Simulation summary

According to HSE06 ΔSCF on r2SCAN+rVV10 geometries, a Cl atom (bonded to Si of the surface) of reacted SiMe2Cl2 (split into C2H6ClSi (on Si) and Cl (on Si)) on bare Si(100), with buckled dimers (p(2×2)) (coverage 0.85 per nm²) (remark: its lab check passed, but had no case like this; other products may be lower) has a core-level Cl 2p3/2 binding energy (from the vacuum level of the adsorbate-free surface, calibrated to one measured line) of 204.05 eV.

At the PBEsol ΔSCF on r2SCAN+rVV10 geometries level, a Cl atom (bonded to Mo, and to Ru of the surface; one of 2 alike) of intact adsorbed MoCl5 on Ru(0001) slab with an ordered (2×2) overlayer of O adatoms in threefold hcp positions (¼ monolayer) (surface coverage 0.99 nm⁻²) (remark: its lab check passed, but had no case like this; at best metastable, as a reacted form is lower) shows a core-level Cl 2p3/2 binding energy (from the Fermi level, calibrated to one measured line) of 198.31 eV.